1. (101) face of alpha-cristobalite SiO2 carrying 4.9 hydroxyls per square nanometre as single silanols, C atom (in a molecule with no bond to the surface; bonded to 2 H and 2 C; C-C 1.52 to 1.53 Å) of intact adsorbed BuPO3H2, adsorbed at an areal density of 0.61/nm²: PBEsol ΔSCF on r2SCAN+rVV10 geometries (remark: not checked against measurements) core-level C 1s binding-energy shift (relative to C bonded to 2 H and 2 C in gaseous BuPO3H2, 1.52 and 1.52 Å from its heavy neighbours) -0.41 eV